alpha-Al₂O₃, nearest-neighbor N_O–V_O pair, total magnetic moment 0 μB for q = +1 and 1 μB for q = 0
functional: r²SCAN
remark: such values missed their lab check
reorganization energy in charge state +1, from the optimized geometry of charge state 0: 1.47 eV
Huang–Rhys factor S for relaxation in charge state +1 from the geometry of charge state 0: 24
ħω_eff, charge state q = +1, along the +1/0 configuration coordinate: 52 meV
reorganization energy in charge state 0, from the optimized geometry of charge state +1: 1.50 eV
Huang–Rhys factor S for relaxation in charge state 0 from the geometry of charge state +1: 25
ħω_eff, charge state q = 0, along the +1/0 configuration coordinate: 52 meV

CH₃CHI* on Cl-precovered Rh(111), 6.0 Cl nm⁻², lateral cell area: 1.01 nm²
functional: rev-vdW-DF2
smallest bond length between C of the adsorbate and Rh of the surface: 2.06 Å
smallest bond length between I of the adsorbate and Rh of the surface: 2.60 Å
C–H bond distance in the adsorbate: 1.10 Å
C–C bond length in the adsorbate: 1.51 Å
C–I bond distance in the adsorbate: 2.24 Å

the reaction MoBr4(g) + 3/2 Si2H6(g) → MoSi2(s) + SiBr4(g) + 9/2 H2(g)
functional: r2SCAN+rVV10//rev-vdW-DF2
remark: this method missed its lab check, putting depositions too far uphill
ΔEel for the reaction: -3.94 eV
Gibbs reaction energy at 200 °C, all gases at 1 bar each: -5.19 eV
Gibbs reaction energy at 300 °C, all gases at 1 bar each: -5.42 eV
Gibbs reaction energy at 400 °C, all gases at 1 bar each: -5.65 eV

clean AlN(10-10), reaction AlCl3(g) → AlCl2* + Cl* (dissociative adsorption; AlCl2 goes to the N atom and Cl to the Al atom) at two top atoms that face each other across a trough (bare Al and bare N), 1.23 nm² cell
functional: RPBE//r2SCAN+rVV10
remark: r2SCAN+rVV10 missed its lab check on barriers
E(TS) − E(adsorbed reactants): 0.13 eV
energy of the transition state with respect to the infinitely separated reactants: -2.70 eV
Ea,rev: 0.05 eV

pseudomorphic Al₀.₂₅Ga₀.₇₅N/GaN(0001), Ga atom (bonded to 4 N at 1.95 to 1.96 Å; 3.4 Å from the defect's centre; 4.2 Å into the Al0.25Ga0.75N from the interface at the Ga face (0001) of GaN) (the higher in binding energy of 2 such) at interstitial H (charge +1; 5.3 Å into the Al0.25Ga0.75N from the interface at the Ga face (0001) of GaN) in a stack
functional: PBEsol ΔSCF on HSE06 geometries
remark: atoms' shifts narrowly missed their lab check; one small model of the interface; the alloy is an ordered stand-in; includes this model's interface dipole
Ga 2p CLS vs. the mean BE in the defect-free GaN interior: 0.40 eV
Ga 2p initial-state shift with respect to the average binding energy in the interior of the GaN without the defect: 0.35 eV
final-state contribution to the Ga 2p binding-energy shift relative to the mean line inside defect-free GaN: 0.05 eV

α-AlF3(01-12) with one added AlF3 unit, reaction Al(OiPr)* + 2 F* → AlF2(OiPr)(g) at the added Al atom (originally bonded to 5 F), 1.92 nm² cell
functional: RPBE//r2SCAN+rVV10
remark: not checked against measurements
energy cost of releasing the etch product from the surface into the gas phase: 1.87 eV

the aqueous cleavage of the Zn-O bond of Zn(OH)(H2O)2-OZn(OH)(H2O)2 (a cluster model of an oxide of In, Ga, Zn or Sn, such as IGZO or ITO) by H2O2 (keeping its O-O bond), 3 further explicit waters, etchant at 1 mol/L, a path on which the metal first binds the new group
functional: B3LYP-D4/C-PCM
remark: this method missed its lab check; the metal has fewer neighbors than in many solids, so may react far more easily than its film; the metal may hold too few waters; ωB97M-V's barriers on metals are below measured ones; forms with a further bridge, which can be much lower, were left out
G(top) − G(bottom) at 25 °C for the two points that set the ωB97M-V barrier: 26.4 kJ mol⁻¹

Cl/Si₀.₅Ge₀.₅(100)-(2×1) with two Cl per dimer, one on each atom, N atom (bonded to 2 C, and to Ge of the surface) of intact adsorbed pyridine, areal coverage of 0.82 per square nanometer
functional: r2SCAN ΔSCF on r2SCAN+rVV10 geometries
remark: not checked against measurements; one random arrangement of the alloy; a bond of the surface opens
initial-state part of the N 1s shift (relative to N bonded to 2 C in gaseous pyridine): 4.04 eV

In on Al's site near the interface of amorphous Al2O3 on amorphous InGa3Zn2O8, 1.3 Å into the amorphous Al2O3 from interface 2, at a site bonded to 4 O
functional: HSE06
remark: one site in one model; shallow levels aren't counted
stable charge state q for any EF in the a-InGa₃Zn₂O₈ gap: 0.00 e

Hf₀.₅Zr₀.₅O₂, polar orthorhombic phase (Pca21), (011) thin film, in-plane biaxial strain -1%, one Hf₁₆Zr₁₆O₆₄ quasirandom supercell, homogeneous ferroelectric switching along the Pbcm path in which O²⁻ penetrates the cation planes
functional: PBEsol
remark: not checked against measurements
ferroelectric switching energy barrier: 153.6 meV per formula unit
c-axis spontaneous polarization, half the polarization change on switching: 66.0 μC/cm2

O-doped InSb (F-43m, 2.3×10²⁰ cm⁻³, 1.56% of Sb sites substituted), regular array of uncharged dopant atoms, r2SCAN+rVV10-optimized cell of the undoped host, spin-orbit effects omitted
functional: LAK on r2SCAN geometries
remark: not checked against measurements; one dopant per cell can't show mixed charge states
number of delocalized host-band carriers per dopant atom: 0.00

4H-SiC, nearest-neighbor Sc_Si–Cᵢ pair, k configuration on the Si sublattice, M(q = +3) = 0 μ_B, M(q = +2) = 1 μ_B
functional: DD-r2SCAN
remark: the same atoms are lower as another defect; one charge is never the lowest (negative U); an unsure charge correction; such values missed their lab check
emission FWHM at 0 K for electron capture in charge state +3: 0.47 eV

Pd (Fm-3m), point defect Arᵢ, alternative low-energy site, Ar coordinated by 6 Pd, host Pd displaced off lattice sites, 1.38 Å from the nearest ideal Pd site
functional: PBEsol on rescaled r2SCAN geometries
remark: not checked against measurements; run without spin, though r2SCAN would give the crystal moments; the small cell strains the interstitial, raising its energy
energy relative to r2SCAN's most stable site (Ar next to 13 Pd, host Pd displaced off the lattice sites), without zero-point energy: -0.18 eV

a single Bi adatom on bare MgO(100), unreacted with the surface
functional: rev-vdW-DF2
remark: the same calculation in r2SCAN+rVV10 missed its lab check
Eb = E_slab + E_atom − E_slab+atom: 0.53 eV

HfZrO4 (P21), Ba on Zr's site, an ordered alloy
functional: r²SCAN
remark: this charge state isn't settled
nearest-neighbour Ba–O distance, charge state +4: 2.48 Å
displacement of Ba from the lattice site in charge state +4: 0.48 Å
nearest-neighbour Ba–O distance, charge state +3: 2.44 Å
displacement of Ba from the lattice site in charge state +3: 0.42 Å
nearest-neighbour Ba–O distance, charge state +2: 2.43 Å
displacement of Ba from the lattice site in charge state +2: 0.45 Å

OsAl (Pm-3m), freestanding (111) thin film (t = 0.78 nm), atomic layers: 9, termination: Al on both faces
functional: r²SCAN
remark: this method missed its lab check on elements' work functions
workfunction ϕ: 4.76 eV